Computed values

NbZrC2 in P4/mmm, no. 123 was studied in DFT (PBE) (remark: doubtful: it includes the strain energy of another functional's geometry), where its ΔE_mix vs. Fm-3m ZrC and Fm-3m NbC equals 4.095 meV/atom.